First-principles data

crystal	system	theory	solute-to-nearest-Al distance for the Mn solute [Å]	solute-to-nearest-Ru distance for the Mn solute [Å]	q_Bader of the Mn solute [e]	Hirshfeld-partitioned magnetic moment of solute Mn [Bohr magnetons]	V_Voronoi of the Mn solute [Å3]
Mn substituting for Ru at the Σ9 (221)[1-10] symmetric tilt grain boundary in CsCl-type RuAl	most stable site, one solute atom per 0.80 nm²	r²SCAN	2.63	2.70	0.31	3.49	14.5